Computed values

crystal & space group & case & theory & remark & result \\
\hline
TaNbRh$_{6}$ & No. 123 & biaxial ε$_{∥}$ = -1.5%, (001) plane & hybrid DFT (HSE06) & - & density of states within about 0.2 eV of the Fermi level 0.334 states/eV per atom \\
Ta2TiSi2C5 & P3m1 & - & r2SCAN+rVV10 & - & density of states within about 0.2 eV of the Fermi level 0.291 states/eV per atom \\
TiNbO4 & I-4m2 & - & DFT (LDA) & - & density of states within about 0.2 eV of the Fermi level 0.772 states/eV per atom; spin polarisation near the Fermi level 41.67 %; largest spin moment on one atom 0.270 μB \\
MnGaAl$_{3}$ & No. 74 & - & optPBE-vdW & - & density of states within about 0.2 eV of the Fermi level 0.424 states/eV per atom; spin polarisation near the Fermi level -1.70 %; largest spin moment on one atom 0.600 μB \\
Sc4LiAg3 & P4/mmm & - & AM05 & - & density of states within about 0.2 eV of the Fermi level 0.957 states/eV per atom \\
BeNi$_{2}$Si & No. 123 & - & DFT (LDA) & - & density of states within about 0.2 eV of the Fermi level 0.421 states/eV per atom; mean Fermi velocity 6.503 10⁵ m/s \\
β-molybdenum monoboride & - & uniaxial strain ∥ [010]: +1.6%, transverse dimensions constant & hybrid DFT (HSE06) & doubtful: the k-mesh, or the interpolation on it, may be too coarse & density of states within about 0.2 eV of the Fermi level 0.359 states/eV per atom; mean Fermi velocity 7.128 10⁵ m/s \\
VRhAuZn & I-4m2 & on the lattice of TaRhAuZn & BEEF-vdW & - & density of states within about 0.2 eV of the Fermi level 1.005 states/eV per atom; mean Fermi velocity 2.342 10⁵ m/s; spin polarisation near the Fermi level 52.03 %; largest spin moment on one atom 1.692 μB \\
ScBi$_{2}$Te$_{4}$ & No. 166 & - & BEEF-vdW & - & density of states within about 0.2 eV of the Fermi level 0.666 states/eV per atom \\
ScRhSnAl$_{4}$ & No. 123 & biaxial ε$_{∥}$ = -0.5%, (100) plane & r2SCAN+SOC & - & density of states within about 0.2 eV of the Fermi level 0.296 states/eV per atom \\
Ca$_{2}$HfMoO$_{6}$ & No. 225 & - & PBEsol+SOC & - & density of states within about 0.2 eV of the Fermi level 0.412 states/eV per atom \\
AlB3N3P & Amm2 & - & DFT (r2SCAN) & - & density of states within about 0.2 eV of the Fermi level 0.151 states/eV per atom \\
Ba2PdCu3Ga4 & P-4m2 & - & DFT-PBEsol & - & density of states within about 0.2 eV of the Fermi level 0.566 states/eV per atom; shear modulus (Hill average) 14.59 GPa; Young's modulus (Hill average) 40.51 GPa; elastic constant C11 109.6 GPa; elastic constant C12 27.95 GPa; elastic constant C13 49.32 GPa \\
Hf$_{4}$NbC$_{4}$ & No. 87 & biaxial ε$_{∥}$ = -2%, (001) plane & DFT-PBEsol & - & density of states within about 0.2 eV of the Fermi level 0.452 states/eV per atom; energy relative to the unstrained cell 16.87 meV/atom; mean in-plane stress, positive in tension -10.39 GPa \\
Ag$_{3}$Cu$_{3}$Sn$_{2}$ & No. 160 & 4.5 GPa & DFT (LDA) & - & density of states within about 0.2 eV of the Fermi level 0.216 states/eV per atom \\
rhenium ditelluride & No. 164 & - & DFT-PBEsol & - & density of states within about 0.2 eV of the Fermi level 0.652 states/eV per atom; mean Fermi velocity 3.368 10⁵ m/s; spin polarisation near the Fermi level 69.96 %; largest spin moment on one atom 1.112 μB \\
TiNbTe & P4/nmm & on the lattice of TiNbSe & TPSS & - & density of states within about 0.2 eV of the Fermi level 0.748 states/eV per atom \\
MgYAu$_{2}$ & No. 38 & - & DFT-PBEsol & - & density of states within about 0.2 eV of the Fermi level 0.552 states/eV per atom; mean Fermi velocity 4.720 10⁵ m/s; shear modulus (Hill average) 24.56 GPa; Young's modulus (Hill average) 67.02 GPa; energy relative to the P63/mmc structure 95.04 meV/atom; Poisson's ratio (Hill average) 0.364 \\
Nb$_{3}$Co$_{3}$Al$_{2}$ & No. 155 & - & DFT (r2SCAN) & - & density of states within about 0.2 eV of the Fermi level 0.760 states/eV per atom \\
CrIr$_{3}$Ru$_{2}$ & No. 38 & - & vdW-DF3-opt1 & - & density of states within about 0.2 eV of the Fermi level 0.774 states/eV per atom \\
Ba2PtNi3 & R-3m & +2% uniaxial strain along [0001], other dimensions held & DFT (r2SCAN) & - & density of states within about 0.2 eV of the Fermi level 0.496 states/eV per atom; energy relative to the unstrained cell 2.874 meV/atom; uniaxial stress, positive in tension 2.307 GPa \\
La$_{4}$PtZn$_{2}$Pd & No. 25 & fixed La$_{4}$PtNi$_{2}$Pd cell & DFT-PBEsol & - & density of states within about 0.2 eV of the Fermi level 1.032 states/eV per atom \\
Al$_{3}$Cu$_{4}$ & No. 139 & - & DFT (LDA) & - & density of states within about 0.2 eV of the Fermi level 0.188 states/eV per atom \\
TiFe2Zn & P4/mmm & - & DFT-PBEsol & doubtful & density of states within about 0.2 eV of the Fermi level 1.041 states/eV per atom; mean Fermi velocity 1.722 10⁵ m/s; spin polarisation near the Fermi level -62.98 %; shear modulus (Hill average) 63.29 GPa; Young's modulus (Hill average) 166.8 GPa; elastic constant C11 175.4 GPa \\
LaRhPdSbAs & No. 129 & (001) in-plane biaxial strain of -4.5%, no out-of-plane cell relaxation & DFT (r2SCAN) & doubtful & density of states within about 0.2 eV of the Fermi level 0.348 states/eV per atom; energy relative to the unstrained cell 80.53 meV/atom \\
WCd$_{6}$ & No. 225 & - & WC & - & density of states within about 0.2 eV of the Fermi level 0.604 states/eV per atom \\
Mo$_{3}$Co$_{3}$Ru$_{2}$ & No. 25 & - & MN15-L & doubtful & density of states within about 0.2 eV of the Fermi level 1.083 states/eV per atom \\
Nb$_{5}$Ag & No. 65 & - & DFT-PBEsol & - & density of states within about 0.2 eV of the Fermi level 0.932 states/eV per atom \\
Ca2TaCo4Si3 & P-4m2 & on the lattice of Ca2TaIr4Si3 & optB86b-vdW & - & density of states within about 0.2 eV of the Fermi level 0.837 states/eV per atom \\
nickel trialuminide & No. 47 & biaxial ε$_{∥}$ = -1.6%, (001) plane & DFT-PBEsol & - & density of states within about 0.2 eV of the Fermi level 0.376 states/eV per atom; mean Fermi velocity 7.992 10⁵ m/s; mean in-plane stress, positive in tension -2.024 GPa \\
Al$_{4}$N$_{2}$AsSb & No. 25 & biaxial ε$_{∥}$ = +1%, (100) plane & r2SCAN+SOC & - & density of states within about 0.2 eV of the Fermi level 0.183 states/eV per atom \\
Ru$_{3}$Ni & No. 123 & - & DFT (LDA) & - & density of states within about 0.2 eV of the Fermi level 1.304 states/eV per atom; mean Fermi velocity 3.937 10⁵ m/s; shear modulus (Hill average) 173.3 GPa; Young's modulus (Hill average) 442.2 GPa; Poisson's ratio (Hill average) 0.276; longitudinal speed of sound in a polycrystal 6.805 km/s \\